Relaxed structures from a DFT study of a Si vacancy near the interface of HfSiO4 on Si(001)

They can include metastable forms and reference structures, such as a clean host or a free molecule. Learned potentials proposed many of the starting structures, and made any amorphous part.

A periodic cell (H4Hf19O88Si122, charge -1, net moment 1 μB), relaxed in HSE06:
233
Lattice="10.8885 0 0 0 10.8885 0 -1.2979 0.0441 32.6726" pbc="T T T"
O 1.256 3.917 0.119
O 3.65 6.808 0.128
O 9.312 1.408 0.177
Si 4.872 5.749 0.434
Si 5.654 10.216 0.419
Si 0.296 5.2 0.483
Si 8.163 2.478 0.647
Si 7.476 8.635 0.643
Si 10.407 0.32 0.724
Si 2.58 7.911 0.717
Si 2.335 2.86 0.78
Si 6.534 1.204 1.77
Si 9.385 4.152 1.766
Si 6.509 6.842 1.803
Si 3.909 4.127 1.925
Si 3.89 9.504 1.862
Si 9.236 9.547 1.914
Si 1.104 1.385 2.081
Si 1.154 6.711 2.076
Si 7.951 5.469 3.119
Si 5.26 2.658 3.174
Si 7.908 0.005 3.303
Si 10.643 2.821 3.323
Si 5.183 8.125 3.288
Si 10.616 8.152 3.256
Si 2.539 10.861 3.266
Si 2.567 5.411 3.4
Si 6.635 4.056 4.53
Si 3.887 1.357 4.619
Si 9.291 1.394 4.632
Si 9.262 6.788 4.606
Si 1.153 9.495 4.607
Si 6.566 9.497 4.642
Si 1.154 4.078 4.713
Si 3.893 6.8 4.719
Si 2.52 2.689 6.019
Si 7.956 2.74 5.992
Si 5.29 5.402 5.973
Si -0.232 5.46 6.002
Si 7.935 8.144 6.002
Si 2.504 8.164 6.025
Si -0.201 10.895 5.954
Si 5.233 10.875 6.002
Si 6.617 1.351 7.349
Si 3.905 4.066 7.343
Si 9.333 9.522 7.323
Si 1.155 1.327 7.378
Si 9.327 4.076 7.378
Si 1.144 6.798 7.37
Si 6.608 6.767 7.385
Si 3.877 9.52 7.388
Si -0.195 2.707 8.745
Si 5.255 2.702 8.7
Si 2.536 5.432 8.706
Si 5.241 8.138 8.749
Si -0.198 8.179 8.706
Si 7.994 10.877 8.711
Si 7.975 5.42 8.753
Si 2.525 10.876 8.754
Si 9.347 1.328 10.125
Si 3.916 1.363 10.084
Si 6.6 4.035 10.09
Si 1.212 4.058 10.093
Si 3.864 6.778 10.124
Si 9.351 6.813 10.067
Si 1.169 9.498 10.102
Si 6.631 9.522 10.085
Si -0.149 5.463 11.401
Si 7.999 8.158 11.441
Si 5.264 10.89 11.448
Si 2.599 2.715 11.48
Si 7.925 2.658 11.47
Si 5.231 5.377 11.455
Si 2.52 8.167 11.502
Si -0.131 10.871 11.489
Si 9.357 4.071 12.668
Si 6.601 6.769 12.736
Si 1.336 1.293 12.845
Si 9.368 9.509 12.821
Si 3.918 9.558 12.833
Si 6.557 1.319 12.919
Si 3.934 4.031 12.937
Si 1.168 6.784 12.863
Si -0.131 2.71 13.944
Si 7.974 5.389 14.023
Si 5.275 8.156 14.108
Si 2.572 5.456 14.233
Si -0.188 8.166 14.227
Si 7.957 10.807 14.194
Si 2.739 0.024 14.385
Si 5.244 2.653 14.427
Si 9.39 1.404 15.285
Si 1.105 4.054 15.4
Si 9.16 6.823 15.428
Si 6.722 4.091 15.541
Si 3.952 6.864 15.566
Si 6.628 9.396 15.564
Si 1.278 9.492 15.565
Si 3.945 1.484 16.152
Si -0.063 0.181 16.627
Si -0.462 5.284 16.595
Si 8.408 2.947 16.744
Si 5.71 5.841 16.698
Si 7.359 7.537 16.844
Si 1.984 2.533 16.963
Si 2.861 8.424 17.003
O 9.445 4.134 17.22
O 0.892 1.327 17.371
O 4.762 1.206 17.624
H 10.004 10.362 17.637
O 0.274 6.151 17.728
O 3.801 9.503 17.797
O 8.145 2.063 18.049
H 5.354 5.474 18.093
O 2.195 3.148 18.436
O 2.234 7.796 18.389
O 7.612 7.592 18.452
Si 4.518 1.12 19.248
Hf 0.544 7.183 19.34
O 2.939 0.706 19.544
O 9.867 8.602 19.737
O -0.4 0.539 19.804
Hf 3.21 9.435 19.767
Hf 8.75 1.806 19.919
Hf 1.391 2.151 20.001
O 4.903 2.52 19.977
O 9.701 5.936 19.991
O 1.22 9.322 20.07
O 5.109 10.674 20.129
O 7.432 0.46 20.19
O -0.257 3.31 20.166
O 4.114 5.135 20.258
Hf 8.192 7.379 20.317
O 8.196 3.705 20.425
Si -0.262 9.91 20.406
O 1.686 6.26 20.596
Si 9.585 4.454 20.711
O 3.896 7.798 20.686
Si 4.139 3.642 20.903
Si 3.252 6.307 20.993
O 2.617 3.188 21.11
O 7.5 9.092 21.157
Si 6.483 10.467 21.266
O 6.971 6.319 21.59
O 1.26 1.068 21.912
O -0.6 9.935 21.981
O 3.035 9.898 22.019
O 9.208 1.692 22.082
O 9.81 4.807 22.281
O 9.173 7.455 22.333
O 4.906 3.861 22.354
O 5.601 9.357 22.415
O 6.762 0.663 22.51
O 3.431 6.32 22.58
Si 2.55 0.394 22.707
O 3.731 1.423 22.941
Si 7.876 1.708 23.073
Hf 7.195 8.149 23.083
Hf 3.948 8.21 23.092
Hf 6.456 5.147 23.226
Si 9.53 6.12 23.197
Hf -0.301 0.434 23.26
O 7.208 3.151 23.354
O 5.627 7.078 23.739
O 1.947 8.038 23.931
O 8.125 5.957 24.018
O 1.727 0.091 24.088
Hf 4.595 2.738 24.104
O -0.077 6.237 24.152
O 8.75 0.996 24.298
O 7.7 9.192 24.625
Si 1.243 6.859 24.821
O -0.347 10.053 24.896
O 5.693 1.372 24.957
O 5.577 4.49 25.111
O 3.88 9.173 25.055
O 2.323 5.714 25.212
O 3.042 3.195 25.263
Hf 1.672 9.47 25.64
Hf 8.763 10.338 25.747
O 0.882 7.734 26.133
Si 2.501 4.423 26.161
Si 5.855 1.128 26.518
Si 4.458 9.268 26.572
O 7.37 0.687 26.922
O 9.765 1.176 26.943
O 1.06 4.236 26.913
O 4.987 10.744 26.932
O 5.58 8.172 27.001
Hf 5.677 4.453 27.123
O 5.563 2.525 27.25
O 1.135 10.63 27.166
O 3.56 4.644 27.411
O 8.931 9.212 27.384
O 3.119 9.132 27.458
O 7.595 4.708 27.699
Si 0.149 0.762 27.792
O 1.082 1.991 28.38
Si 5.751 7.654 28.55
O 5.171 6.134 28.599
Hf 8.36 1.08 28.659
Hf 0.57 4.076 28.746
O 9.535 3.201 28.854
Si 8.611 4.586 28.946
O 7.334 7.695 28.93
Si 8.437 8.894 28.876
O 3.507 0.831 29.028
O -0.956 5.595 29.038
O -0.627 0.288 29.17
Si 2.276 1.676 29.539
O 4.86 8.548 29.535
O 7.814 10.256 29.476
O 5.218 3.794 29.59
O 1.583 5.693 29.632
Hf 3.319 9.767 29.62
Hf 3.668 5.025 29.673
O 7.15 2.071 29.777
O 2.378 3.289 29.848
O -1.128 8.484 29.802
O 1.584 8.769 29.884
O 7.701 4.551 30.296
Si 6.54 3.394 30.432
Hf 0.138 6.983 30.374
O 1.56 0.642 30.575
Hf 0.173 10.074 30.709
O 3.857 10.231 31.547
O 3.962 5.375 31.573
O -0.927 6.052 31.739
O 6.177 3.179 31.986
H 6.626 8.269 31.957
O 0.443 8.38 32.035
O -0.993 10.746 32.089
H 1.723 2.203 32.347

A periodic cell (H4Hf19O88Si122, charge -1, net moment 1 μB), relaxed in HSE06:
233
Lattice="10.8885 0 0 0 10.8885 0 -1.2979 0.0441 32.6726" pbc="T T T"
O 1.242 3.92 0.111
O 3.646 6.811 0.111
O 9.306 1.42 0.172
Si 4.871 5.755 0.421
Si 5.654 10.227 0.42
Si 0.294 5.212 0.467
Si 8.161 2.491 0.642
Si 7.471 8.646 0.633
Si 10.401 0.332 0.718
Si 2.586 7.915 0.718
Si 2.325 2.868 0.768
Si 6.526 1.22 1.756
Si 9.379 4.17 1.752
Si 6.499 6.855 1.789
Si 3.898 4.139 1.907
Si 3.885 9.516 1.853
Si 9.227 9.56 1.901
Si 1.093 1.399 2.072
Si 1.147 6.721 2.065
Si 7.939 5.483 3.099
Si 5.246 2.673 3.152
Si 10.605 8.165 3.236
Si 2.526 10.873 3.248
Si 7.896 0.019 3.285
Si 10.632 2.839 3.307
Si 5.175 8.137 3.274
Si 2.556 5.421 3.384
Si 6.616 4.074 4.505
Si 3.869 1.377 4.591
Si 9.273 1.414 4.609
Si 9.243 6.808 4.58
Si 1.134 9.513 4.584
Si 6.55 9.517 4.622
Si 1.137 4.097 4.694
Si 3.876 6.818 4.697
Si -0.223 0.027 5.926
Si 5.27 5.42 5.946
Si 5.211 0.01 5.97
Si 2.501 2.705 5.991
Si 7.932 2.759 5.963
Si 10.633 5.482 5.973
Si 2.483 8.184 5.996
Si 7.916 8.163 5.975
Si 1.129 1.353 7.345
Si 6.589 1.374 7.317
Si 3.879 4.088 7.31
Si 9.297 4.101 7.342
Si 1.115 6.825 7.335
Si 9.309 9.545 7.293
Si 3.849 9.55 7.35
Si 6.583 6.791 7.353
Si 2.492 0.012 8.716
Si 7.963 0.011 8.673
Si -0.227 2.735 8.703
Si 5.227 2.728 8.665
Si 7.947 5.446 8.719
Si 2.499 5.454 8.661
Si -0.224 8.204 8.675
Si 5.212 8.17 8.703
Si 3.877 1.393 10.039
Si 9.322 6.839 10.032
Si 6.603 9.544 10.045
Si 9.31 1.36 10.075
Si 1.163 4.097 10.05
Si 6.566 4.067 10.053
Si 3.821 6.816 10.058
Si 1.132 9.534 10.069
Si 5.23 0.03 11.39
Si 7.902 2.692 11.425
Si 2.546 2.75 11.417
Si 5.188 5.434 11.382
Si -0.19 5.497 11.381
Si 2.48 8.186 11.45
Si 7.972 8.178 11.403
Si -0.188 10.902 11.444
Si 9.313 4.105 12.652
Si 6.57 6.788 12.686
Si 1.266 1.341 12.782
Si 6.531 1.346 12.847
Si 3.865 4.111 12.831
Si 1.118 6.837 12.838
Si 9.323 9.538 12.791
Si 3.901 9.557 12.757
Si -0.179 2.749 13.94
Si 7.906 5.404 14.009
Si 5.273 8.188 14.055
Si 5.197 2.748 14.247
Si 2.535 5.518 14.191
Si -0.24 8.212 14.225
Si 7.896 10.82 14.158
Si 2.638 10.884 14.241
Si 9.325 1.412 15.246
Si 0.987 4.205 15.373
Si 9.053 6.89 15.399
Si 6.634 4.097 15.525
Si 3.939 6.927 15.497
Si 6.573 9.427 15.564
Si 1.247 9.537 15.57
Si 3.768 1.556 15.741
Si -0.105 0.248 16.61
Si -0.644 5.324 16.585
Si 1.902 2.583 16.735
Si 8.297 2.893 16.727
Si 5.652 5.879 16.68
Si 7.302 7.579 16.892
Si 2.822 8.399 16.991
O 9.304 4.116 17.139
O 4.517 1.389 17.273
O 0.816 1.465 17.322
H 9.996 10.454 17.662
O 0.005 6.084 17.808
O 3.719 9.409 17.892
O 8.123 2.017 18.055
H 5.24 5.494 18.054
O 2.107 7.474 18.087
O 2.592 2.943 18.236
O 7.618 7.626 18.488
Si 3.883 1.935 18.664
Hf 0.594 7.189 19.294
O 2.966 0.847 19.496
O 4.827 2.77 19.68
O -0.301 0.531 19.849
O 9.942 8.606 19.758
Hf 8.76 1.736 19.924
Hf 3.507 9.656 19.897
O 1.365 9.314 19.965
O -0.199 3.327 20.13
O 9.682 5.916 20.053
Hf 1.334 2.067 20.17
O 7.525 0.372 20.269
O 4.103 5.25 20.253
Hf 8.25 7.385 20.361
Si -0.1 9.867 20.402
O 5.235 10.361 20.393
O 8.237 3.629 20.466
O 1.656 6.257 20.615
Si 9.603 4.431 20.731
O 3.836 7.855 20.728
Si 4.165 3.747 20.843
O 2.646 3.23 21.012
Si 3.212 6.376 21.02
O 7.596 9.042 21.323
Si 6.55 10.38 21.355
O 7.032 6.283 21.601
O 1.314 1.107 21.976
O -0.406 9.898 21.987
O 9.254 1.645 22.114
O 3.063 9.924 22.133
O 4.973 3.844 22.273
O 9.862 4.734 22.309
O 9.249 7.405 22.381
O 6.809 0.589 22.582
O 3.422 6.317 22.601
O 5.678 9.238 22.637
Si 2.603 0.416 22.811
O 3.758 1.474 22.948
Si 7.915 1.646 23.105
Hf 6.504 5.115 23.208
Si 9.597 6.059 23.22
Hf 7.256 8.052 23.189
Hf 3.996 8.179 23.152
Hf -0.271 0.378 23.312
O 7.182 3.059 23.4
O 5.662 6.941 23.786
O 8.178 5.893 24.028
O 1.96 8.032 23.983
Hf 4.722 2.724 24.099
O 1.743 0.138 24.167
O -0.021 6.165 24.192
O 8.795 0.941 24.331
O 7.753 9.098 24.733
Si 1.281 6.827 24.858
O -0.312 9.995 24.924
O 5.686 1.289 24.991
O 5.643 4.447 25.125
O 3.896 9.154 25.105
O 3.143 3.19 25.246
O 2.391 5.706 25.235
Hf 1.697 9.428 25.687
Hf 8.801 10.293 25.795
Si 2.569 4.393 26.152
O 0.91 7.689 26.18
Si 5.877 1.086 26.552
Si 4.482 9.246 26.616
O 7.396 0.642 26.942
O 1.122 4.193 26.895
O 9.79 1.157 26.961
O 5.608 8.154 27.032
O 5.006 10.716 27.006
Hf 5.721 4.426 27.131
O 1.142 10.585 27.214
O 5.625 2.497 27.269
O 3.609 4.616 27.42
O 8.975 9.19 27.437
O 3.137 9.1 27.495
O 7.633 4.706 27.705
Si 0.169 0.744 27.817
O 1.107 1.974 28.387
O 5.199 6.12 28.618
Si 5.775 7.639 28.582
Hf 8.381 1.068 28.676
Hf 0.607 4.068 28.727
O 9.572 3.2 28.854
Si 8.65 4.585 28.949
Si 8.455 8.884 28.919
O 3.525 0.817 29.044
O -0.916 5.595 29.032
O 7.355 7.684 28.972
O -0.614 0.288 29.198
O 7.828 10.25 29.505
Si 2.295 1.665 29.552
O 5.252 3.783 29.584
O 1.617 5.685 29.615
O 4.877 8.532 29.562
Hf 3.334 9.751 29.628
Hf 3.696 5.013 29.665
O 7.186 2.067 29.801
O 2.401 3.279 29.85
O -1.109 8.48 29.84
O 1.597 8.752 29.901
O 7.737 4.549 30.299
Si 6.57 3.398 30.433
Hf 0.176 6.982 30.367
O 1.576 0.637 30.591
Hf 0.188 10.07 30.73
O 3.975 5.373 31.569
O 3.863 10.23 31.55
O -0.908 6.061 31.727
H 6.616 8.283 31.945
O 6.184 3.199 31.984
O 0.445 8.389 32.047
O -0.991 10.755 32.092
H 1.712 2.209 32.336

A periodic cell (H4Hf19O88Si122, charge -2), relaxed in HSE06:
233
Lattice="10.8885 0 0 0 10.8885 0 -1.2979 0.0441 32.6726" pbc="T T T"
O 1.256 3.915 0.121
O 3.645 6.804 0.125
O 9.31 1.405 0.178
Si 4.868 5.746 0.436
Si 5.65 10.213 0.422
Si 0.293 5.196 0.488
Si 7.473 8.633 0.648
Si 10.404 0.315 0.729
Si 8.162 2.473 0.653
Si 2.577 7.907 0.721
Si 2.333 2.859 0.786
Si 6.532 1.201 1.775
Si 9.383 4.148 1.772
Si 6.505 6.839 1.807
Si 3.907 4.125 1.93
Si 3.887 9.5 1.865
Si 9.233 9.544 1.92
Si 1.101 1.381 2.084
Si 1.152 6.707 2.081
Si 7.949 5.466 3.124
Si 5.258 2.656 3.179
Si 10.642 2.817 3.329
Si 5.181 8.122 3.293
Si 10.614 8.149 3.261
Si 2.536 10.858 3.27
Si 7.906 10.891 3.309
Si 2.565 5.409 3.406
Si 6.634 4.053 4.536
Si 3.884 1.354 4.622
Si 9.289 1.391 4.639
Si 9.259 6.785 4.611
Si 1.151 9.492 4.612
Si 6.564 9.495 4.648
Si 1.153 4.074 4.719
Si 3.891 6.798 4.726
Si 2.519 2.686 6.026
Si 7.954 2.737 5.999
Si 5.289 5.4 5.98
Si -0.234 5.457 6.008
Si 7.933 8.141 6.008
Si 2.502 8.162 6.032
Si -0.203 10.892 5.961
Si 5.229 10.874 6.006
Si 3.906 4.064 7.35
Si 9.33 9.519 7.33
Si 1.155 1.323 7.386
Si 6.612 1.35 7.355
Si 9.326 4.073 7.385
Si 1.142 6.796 7.376
Si 6.607 6.765 7.393
Si 3.876 9.518 7.395
Si 5.255 2.704 8.712
Si 2.537 5.43 8.712
Si -0.2 8.175 8.714
Si 7.988 10.876 8.715
Si -0.196 2.702 8.752
Si 7.974 5.418 8.761
Si 5.241 8.137 8.758
Si 2.525 10.873 8.764
Si 9.339 1.326 10.127
Si 3.916 1.361 10.095
Si 6.6 4.038 10.106
Si 1.213 4.055 10.097
Si 3.865 6.774 10.133
Si 9.347 6.811 10.078
Si 1.166 9.495 10.11
Si 6.631 9.521 10.096
Si -0.148 5.459 11.406
Si 2.596 2.714 11.489
Si 7.926 2.655 11.482
Si 5.236 5.385 11.476
Si 2.522 8.165 11.506
Si 7.999 8.155 11.455
Si -0.146 10.864 11.488
Si 5.267 10.893 11.459
Si 9.361 4.069 12.681
Si 1.321 1.282 12.836
Si 6.592 6.79 12.77
Si 3.927 9.543 12.835
Si 9.357 9.515 12.838
Si 6.581 1.304 12.935
Si 3.943 4.023 12.949
Si 1.173 6.776 12.867
Si -0.134 2.696 13.955
Si 7.982 5.401 14.033
Si 2.578 5.452 14.239
Si -0.192 8.155 14.224
Si 5.318 8.217 14.159
Si 7.91 10.742 14.238
Si 2.747 0.033 14.359
Si 5.246 2.626 14.435
Si 9.367 1.38 15.274
Si 1.13 4.025 15.408
Si 6.713 4.101 15.536
Si 9.146 6.846 15.456
Si 1.28 9.501 15.537
Si 3.955 6.884 15.555
Si 6.373 9.653 15.712
Si 4.027 1.368 16.154
Si -0.057 0.184 16.616
Si -0.46 5.275 16.583
Si 8.399 2.943 16.726
Si 5.732 5.889 16.679
Si 7.301 7.683 16.785
Si 2.058 2.473 16.946
Si 2.847 8.436 16.992
O 9.448 4.12 17.205
O 0.915 1.309 17.382
H 10.028 10.354 17.634
O 4.791 1.218 17.686
O 0.278 6.115 17.743
O 3.757 9.524 17.819
O 8.136 2.079 18.051
H 5.393 5.522 18.079
O 2.226 3.121 18.423
O 7.572 7.641 18.421
O 2.208 7.809 18.386
Si 4.516 1.128 19.285
Hf 0.524 7.187 19.323
O 2.934 0.71 19.582
O 9.844 8.61 19.727
O -0.426 0.55 19.807
Hf 3.179 9.445 19.763
Hf 8.727 1.822 19.909
Hf 1.374 2.156 19.963
O 4.89 2.524 20.031
O 9.663 5.946 19.972
O -0.282 3.317 20.142
O 1.195 9.335 20.081
O 7.412 0.477 20.202
O 5.094 10.673 20.163
O 4.08 5.147 20.263
Hf 8.158 7.397 20.261
O 8.171 3.715 20.441
Si -0.289 9.919 20.4
O 1.652 6.275 20.604
Si 9.566 4.465 20.694
O 3.866 7.811 20.706
Si 4.1 3.655 20.912
Si 3.218 6.318 20.997
O 2.576 3.2 21.103
O 7.479 9.096 21.146
Si 6.465 10.468 21.263
O 6.944 6.335 21.578
O 1.239 1.078 21.914
O -0.633 9.948 21.977
O 3.017 9.908 22.043
O 9.183 1.71 22.098
O 9.816 4.817 22.262
O 9.154 7.461 22.323
O 4.868 3.89 22.362
O 5.588 9.347 22.422
O 6.747 0.642 22.525
O 3.404 6.328 22.586
Si 2.531 0.413 22.709
O 3.715 1.441 22.944
Si 7.846 1.702 23.08
Hf 7.186 8.144 23.061
Hf 3.93 8.219 23.082
Hf -0.321 0.448 23.248
Hf 6.424 5.171 23.202
Si 9.517 6.124 23.178
O 7.127 3.122 23.37
O 5.615 7.073 23.735
O 1.926 8.045 23.932
O 8.112 5.936 23.996
O 1.709 0.112 24.094
Hf 4.628 2.732 24.096
O -0.097 6.243 24.148
O 8.727 0.997 24.307
O 7.698 9.171 24.621
Si 1.223 6.861 24.819
O -0.359 10.057 24.89
O 5.675 1.333 24.968
O 5.578 4.499 25.122
O 3.858 9.176 25.069
O 2.304 5.717 25.215
O 3.067 3.205 25.257
Hf 1.651 9.477 25.623
Hf 8.749 10.329 25.736
O 0.863 7.739 26.131
Si 2.506 4.421 26.153
Si 5.843 1.112 26.529
Si 4.44 9.259 26.584
O 7.361 0.674 26.93
O 9.758 1.174 26.947
O 1.067 4.219 26.91
O 5.566 8.162 27.005
O 4.977 10.73 26.962
Hf 5.674 4.447 27.117
O 1.136 10.633 27.161
O 5.56 2.517 27.251
O 3.559 4.648 27.412
O 8.928 9.212 27.384
O 3.111 9.118 27.482
O 7.594 4.7 27.699
Si 0.144 0.757 27.791
O 1.074 1.984 28.387
O 5.173 6.125 28.608
Si 5.748 7.647 28.552
Hf 8.358 1.069 28.658
Hf 0.57 4.071 28.742
O 9.534 3.195 28.855
Si 8.609 4.579 28.945
O 7.333 7.688 28.925
Si 8.436 8.888 28.874
O 3.497 0.825 29.039
O -0.958 5.589 29.038
O -0.629 0.274 29.168
Si 2.265 1.67 29.548
O 4.864 8.539 29.545
O 7.812 10.247 29.481
O 5.211 3.781 29.599
O 1.579 5.688 29.631
Hf 3.319 9.755 29.62
Hf 3.668 5.018 29.673
O 7.149 2.064 29.778
O 2.372 3.284 29.849
O -1.13 8.475 29.801
O 1.582 8.764 29.892
O 7.698 4.543 30.295
Si 6.538 3.386 30.435
Hf 0.136 6.977 30.378
O 1.546 0.644 30.588
Hf 0.168 10.068 30.714
O 3.855 10.226 31.549
O 3.957 5.373 31.574
O -0.93 6.045 31.74
O 6.179 3.173 31.989
H 6.622 8.268 31.961
O 0.436 8.374 32.039
O -1.002 10.739 32.089
H 1.722 2.205 32.352

A periodic cell (H4Hf19O88Si122, charge -2), relaxed in HSE06:
233
Lattice="10.8885 0 0 0 10.8885 0 -1.2979 0.0441 32.6726" pbc="T T T"
O 1.251 3.925 0.111
O 3.648 6.817 0.113
O 9.309 1.422 0.177
Si 4.871 5.76 0.428
Si 5.656 10.229 0.426
Si 0.296 5.21 0.478
Si 7.475 8.649 0.639
Si 10.402 0.333 0.727
Si 8.163 2.492 0.652
Si 2.585 7.918 0.724
Si 2.332 2.872 0.773
Si 6.531 1.219 1.766
Si 9.384 4.168 1.762
Si 6.505 6.856 1.796
Si 3.904 4.141 1.915
Si 3.889 9.516 1.859
Si 9.232 9.559 1.909
Si 1.1 1.4 2.074
Si 1.153 6.72 2.073
Si 7.948 5.485 3.109
Si 5.254 2.675 3.161
Si 10.613 8.165 3.245
Si 7.903 0.019 3.295
Si 10.641 2.837 3.316
Si 5.181 8.138 3.282
Si 2.535 10.876 3.254
Si 2.564 5.422 3.394
Si 6.627 4.074 4.514
Si 3.879 1.376 4.6
Si 9.284 1.411 4.618
Si 9.256 6.807 4.594
Si 1.146 9.514 4.589
Si 6.559 9.515 4.632
Si 1.148 4.094 4.704
Si 3.886 6.816 4.707
Si -0.209 0.025 5.935
Si 5.223 0.01 5.981
Si 2.514 2.705 6.003
Si 7.945 2.758 5.972
Si 5.284 5.421 5.956
Si -0.239 5.479 5.987
Si 2.495 8.186 6.003
Si 7.928 8.163 5.987
Si 6.603 1.373 7.328
Si 3.897 4.086 7.321
Si 1.135 6.826 7.347
Si 9.325 9.544 7.304
Si 1.144 1.349 7.356
Si 9.312 4.096 7.353
Si 6.599 6.787 7.366
Si 3.866 9.545 7.361
Si 7.981 0.012 8.683
Si -0.211 2.729 8.714
Si 5.246 2.73 8.681
Si 7.964 5.44 8.732
Si 2.532 5.463 8.674
Si -0.213 8.195 8.686
Si 5.232 8.168 8.718
Si 2.508 10.894 8.725
Si 3.896 1.386 10.045
Si 1.18 4.11 10.042
Si 9.325 1.356 10.092
Si 6.588 4.066 10.076
Si 3.864 6.807 10.092
Si 9.329 6.833 10.05
Si 1.15 9.52 10.073
Si 6.628 9.54 10.055
Si 5.261 0.029 11.394
Si 7.92 2.691 11.449
Si 2.564 2.768 11.396
Si 5.248 5.44 11.441
Si -0.171 5.493 11.391
Si 7.98 8.168 11.43
Si -0.181 10.875 11.447
Si 2.505 8.182 11.458
Si 1.277 1.352 12.726
Si 9.332 4.112 12.677
Si 3.896 4.089 12.838
Si 1.144 6.828 12.845
Si 6.608 6.807 12.791
Si 3.947 9.536 12.751
Si 9.328 9.521 12.815
Si 6.574 1.322 12.869
Si -0.184 2.7 13.921
Si 2.707 0.071 14.144
Si 8.007 5.439 14.106
Si 5.3 8.232 14.145
Si 2.561 5.496 14.183
Si -0.212 8.199 14.238
Si 7.852 10.727 14.198
Si 5.226 2.725 14.262
Si 9.297 1.367 15.22
Si 1.037 4.123 15.323
Si 1.289 9.653 15.416
Si 6.638 4.117 15.524
Si 3.906 6.921 15.526
Si 9.187 6.883 15.586
Si 6.333 9.658 15.714
Si 3.867 1.472 15.771
Si -0.078 0.256 16.572
Si 1.976 2.524 16.712
Si 8.265 2.849 16.692
Si -0.507 5.181 16.684
Si 5.685 5.931 16.675
Si 7.283 7.715 16.841
Si 2.662 8.44 16.89
O 9.292 4.049 17.097
O 4.569 1.349 17.341
O 0.839 1.458 17.328
H 10.088 10.387 17.619
O 1.458 7.737 17.697
O 8.096 1.986 18.037
O 0.297 5.486 18.032
O 3.578 9.185 18.009
H 5.323 5.538 18.063
O 2.61 2.924 18.24
O 7.559 7.695 18.477
Si 3.897 1.923 18.693
Hf 0.461 7.052 19.199
O 2.957 0.845 19.516
O 4.813 2.769 19.727
O 9.929 8.577 19.746
O -0.333 0.519 19.834
Hf 8.733 1.729 19.892
Hf 3.453 9.663 19.942
O 9.571 5.913 19.987
O 1.375 9.351 20.026
Hf 1.301 2.069 20.11
O -0.26 3.31 20.126
O 7.498 0.378 20.276
O 4.101 5.264 20.271
Hf 8.18 7.432 20.323
Si -0.111 9.848 20.388
O 5.194 10.395 20.418
O 8.175 3.614 20.453
O 1.711 6.377 20.486
Si 9.535 4.426 20.69
O 3.891 7.88 20.814
Si 4.12 3.755 20.854
O 2.592 3.251 20.99
Si 3.224 6.407 21.022
O 7.547 9.061 21.329
Si 6.513 10.407 21.356
O 6.99 6.298 21.594
O 1.282 1.114 21.948
O -0.464 9.904 21.97
O 9.223 1.66 22.115
O 3.042 9.938 22.175
O 4.921 3.86 22.292
O 9.827 4.768 22.255
O 9.207 7.423 22.366
O 6.77 0.611 22.586
O 3.338 6.315 22.61
O 5.649 9.255 22.676
Si 2.561 0.442 22.806
O 3.713 1.504 22.956
Si 7.884 1.662 23.099
Hf 3.963 8.185 23.146
Hf 6.475 5.125 23.186
Si 9.562 6.075 23.191
Hf 7.219 8.058 23.184
Hf -0.31 0.391 23.277
O 7.149 3.073 23.4
O 5.621 6.934 23.775
O 8.153 5.891 24.013
O 1.92 8.046 23.978
Hf 4.694 2.737 24.103
O 1.695 0.17 24.161
O -0.049 6.166 24.163
O 8.758 0.949 24.328
O 7.734 9.084 24.742
Si 1.24 6.838 24.847
O -0.345 10.005 24.908
O 5.653 1.297 24.997
O 5.621 4.455 25.134
O 3.844 9.164 25.122
O 2.352 5.725 25.247
O 3.117 3.209 25.255
Hf 1.649 9.444 25.659
Hf 8.773 10.302 25.78
Si 2.545 4.411 26.16
O 0.86 7.704 26.165
Si 5.849 1.091 26.556
Si 4.441 9.252 26.627
O 7.369 0.647 26.945
O 1.101 4.204 26.91
O 9.768 1.169 26.965
O 5.574 8.159 27.034
O 4.98 10.72 27.011
Hf 5.702 4.431 27.129
O 1.124 10.601 27.2
O 5.599 2.501 27.277
O 3.59 4.632 27.426
O 8.962 9.213 27.438
O 3.114 9.102 27.527
O 7.618 4.706 27.707
Si 0.15 0.751 27.814
O 1.09 1.978 28.393
O 5.189 6.122 28.625
Si 5.759 7.644 28.581
Hf 8.363 1.065 28.674
Hf 0.591 4.071 28.739
O 9.556 3.203 28.862
Si 8.443 8.89 28.915
Si 8.633 4.587 28.952
O -0.934 5.597 29.038
O 7.343 7.689 28.957
O 3.508 0.82 29.052
O -0.628 0.288 29.195
O 7.812 10.251 29.512
Si 2.278 1.667 29.557
O 5.233 3.781 29.599
O 1.602 5.688 29.628
O 4.87 8.533 29.574
Hf 3.323 9.751 29.634
Hf 3.685 5.016 29.671
O 7.173 2.07 29.801
O -1.124 8.48 29.839
O 2.386 3.281 29.855
O 1.584 8.754 29.91
O 7.719 4.553 30.301
Si 6.557 3.398 30.44
Hf 0.162 6.985 30.377
O 1.558 0.641 30.596
Hf 0.175 10.072 30.731
O 3.969 5.379 31.573
O 3.859 10.236 31.556
O -0.918 6.061 31.735
O 6.183 3.197 31.993
H 6.621 8.288 31.95
O 0.436 8.389 32.053
O -1 10.755 32.094
H 1.721 2.215 32.341
